A (100) slab of Cd4 Mg1 S1 Se4 (Imm2) (film 8.5 angstroms in thickness) was studied in GGA-PBEsol, where its conduction band minimum below the vacuum level equals 4.3 eV.

Within GGA-PBEsol, Ag2GaAlS4 (I-4) is found to have a cell length a of 5.641 Å and a c-axis length of 10.47 Å.

Be2 Ga1 Ti3 (P-3m1) was studied in MACE-MPA-0 (machine-learned potential), where its arithmetic mean of the Voigt and Reuss shear moduli equals 44.65 GPa, its VRH Young's modulus equals 120.7 GPa, its highest Gamma-point phonon wavenumber of the calculated cell equals 407.0 cm-1, its BeTi–GaTi mixing energy (Pm-3m endmembers as reference) equals -1.795 meV/atom, its ν (Hill average) equals 0.352 and its longitudinal sound velocity vl (polycrystalline) equals 6.444 km/s.

MgCdSn2O6 (R3) was studied in MACE-MPA-0 (machine-learned potential), where its bulk modulus equals 134 GPa.

Within GGA-PBE, a (11-20) slab of Al1 As3 Ga1 In1 (P3m1) (film 8.2 angstroms in thickness) (remark: doubtful: it includes the strain energy of another functional's geometry) is found to have a specific surface energy of 0.5 J/m².

Within rVV10, copper at the palladium position (Cu_{Pd}) (site 2 of 2) in Co4 Pd3 (C2/m) (16.7% Cu-doped) (remark: doubtful: the average over energy may be far from the value at the Fermi level itself, and can even change the other way) is found to have a N(E) within ~0.4 eV of EF of 1.011 states/eV per atom and a spin polarization ratio near the Fermi energy of -61.12 %.

Within GGA-PBEsol, In2AlGaO6 (R3) is found to have a calculated band gap Eg of 2.1 eV.

Within r²SCAN, the (110) surface of CsCl-type CsI (Pm-3m) (9.6 Å film) (remark: doubtful: it includes the strain energy of another functional's geometry) is found to have a specific surface energy of 0.1 J/m².

A (110) slab of Ge1 O4 Si1 (C2221) (film 15.2 angstroms in thickness) was studied in HSE06, where its valence band maximum below the vacuum level equals 9.6 eV.

Within rVV10, Br2 Ga1 Ni1 S2 (Pmm2) is found to have a cell length a of 3.512 Å, a lattice constant b of 5.000 Å and a c-axis length of 7.533 Å.

Co1 Pd1 (Fd-3m) was studied in GGA-PBE, where its average volume per atom equals 13 A^3/atom.

Within r²SCAN, Si substituting for Ga (site 2 of 2) in Ga2NbSbO8 (Cm) (1 in 8) is found to have a substitution energy of -0.6 eV.